First-principles data

Compound; Space group; Theory; Result
CaPd4ZnSn2; R-3m; r²SCAN; "unscreened plasma energy of free electrons 6.20 eV; least unscreened plasma energy over polarisations 5.33 eV; lowest plasmon 12.29 eV; plasmonic quality −ε1/ε2 at 633 nm 0.79; sunlight absorbed by an opaque piece 34 %; daylight through a 10 nm film 48 %"
Sr2Zn3; Cmcm, No. 63; r²SCAN; "unscreened plasma energy of free electrons 4.18 eV; least unscreened plasma energy over polarisations 3.45 eV; lowest plasmon 10.03 eV; plasmonic quality −ε1/ε2 at 633 nm 1.3; sunlight absorbed by an opaque piece 28 %; daylight through a 10 nm film 47 %"
Sr2Ag2Sn3; Cmcm, No. 63; r²SCAN; "unscreened plasma energy of free electrons 3.32 eV; least unscreened plasma energy over polarisations 2.57 eV; lowest plasmon 11.49 eV; sunlight absorbed by an opaque piece 51 %; daylight through a 10 nm film 22 %; width of hyperbolic range 0.00 eV"
Pt7SnGe2; I4/mmm, No. 139; r²SCAN; "unscreened plasma energy of free electrons 4.41 eV; least unscreened plasma energy over polarisations 4.27 eV; lowest plasmon 17.18 eV; plasmonic quality −ε1/ε2 at 633 nm 0.03; sunlight absorbed by an opaque piece 41 %; daylight through a 10 nm film 19 %"
Y8GeBi3Te4; R-3m, No. 166; r2SCAN+rVV10; "unscreened plasma energy of free electrons 3.87 eV; lowest plasmon 1.09 eV; width of clear window above plasmon 0.00 eV; sunlight absorbed by an opaque piece 62 %; daylight through a 10 nm film 40 %; width of hyperbolic range 0.00 eV"
Sr4Ag3Bi8; P-4m2, No. 115; r2SCAN+rVV10; "unscreened plasma energy of free electrons 4.07 eV; least unscreened plasma energy over polarisations 2.11 eV; lowest plasmon 12.36 eV; plasmonic quality −ε1/ε2 at 633 nm 1.4; sunlight absorbed by an opaque piece 33 %; daylight through a 10 nm film 65 %"
Zr2Co2Ir2ZnIn; P-4m2, No. 115; r²SCAN; "unscreened plasma energy of free electrons 3.72 eV; least unscreened plasma energy over polarisations 3.48 eV; lowest plasmon 14.54 eV; sunlight absorbed by an opaque piece 50 %; daylight through a 10 nm film 22 %; width of hyperbolic range 0.00 eV"
YMg4Zn2; Cmmm, No. 65; r²SCAN; "unscreened plasma energy of free electrons 5.36 eV; least unscreened plasma energy over polarisations 4.75 eV; lowest plasmon 11.81 eV; plasmonic quality −ε1/ε2 at 633 nm 0.43; sunlight absorbed by an opaque piece 29 %; daylight through a 10 nm film 16 %"
IrO3; R-3c; r²SCAN; "unscreened plasma energy of free electrons 3.71 eV; least unscreened plasma energy over polarisations 3.42 eV; lowest plasmon 3.45 eV; width of clear window above plasmon 0.00 eV; plasmonic quality −ε1/ε2 at 633 nm 0.06; sunlight absorbed by an opaque piece 41 %"
SrCa3Pt; Cmmm, No. 65; r²SCAN; "unscreened plasma energy of free electrons 2.36 eV; least unscreened plasma energy over polarisations 2.25 eV; lowest plasmon 8.59 eV; plasmonic quality −ε1/ε2 at 633 nm 1.0; sunlight absorbed by an opaque piece 36 %; daylight through a 10 nm film 54 %"
La2Ni3RuGe4; P-4m2; r²SCAN; "unscreened plasma energy of free electrons 3.57 eV; least unscreened plasma energy over polarisations 1.58 eV; lowest plasmon 15.49 eV; sunlight absorbed by an opaque piece 45 %; daylight through a 10 nm film 28 %; width of hyperbolic range 0.00 eV"
ZrAsP; P4/nmm, No. 129; r²SCAN; "unscreened plasma energy of free electrons 4.99 eV; least unscreened plasma energy over polarisations 2.11 eV; lowest plasmon 19.24 eV; sunlight absorbed by an opaque piece 45 %; daylight through a 10 nm film 17 %; width of hyperbolic range 0.12 eV"
Y5BS4; I4/m, No. 87; r²SCAN; "unscreened plasma energy of free electrons 4.10 eV; least unscreened plasma energy over polarisations 3.90 eV; lowest plasmon 17.49 eV; plasmonic quality −ε1/ε2 at 633 nm 0.08; sunlight absorbed by an opaque piece 57 %; daylight through a 10 nm film 61 %"
MgNiRh4Ga2; P4/mmm, No. 123; r²SCAN; "unscreened plasma energy of free electrons 4.09 eV; least unscreened plasma energy over polarisations 3.81 eV; lowest plasmon 17.28 eV; plasmonic quality −ε1/ε2 at 633 nm 0.08; sunlight absorbed by an opaque piece 41 %; daylight through a 10 nm film 20 %"
NiAl5; P4/mmm, No. 123; r²SCAN; "unscreened plasma energy of free electrons 7.50 eV; least unscreened plasma energy over polarisations 5.85 eV; lowest plasmon 16.88 eV; plasmonic quality −ε1/ε2 at 633 nm 0.81; sunlight absorbed by an opaque piece 18 %; daylight through a 10 nm film 8 %"
Ni6ZnGa; P4/mmm, No. 123; r²SCAN; "unscreened plasma energy of free electrons 4.88 eV; least unscreened plasma energy over polarisations 4.81 eV; lowest plasmon 13.88 eV; plasmonic quality −ε1/ε2 at 633 nm 0.53; sunlight absorbed by an opaque piece 32 %; daylight through a 10 nm film 22 %"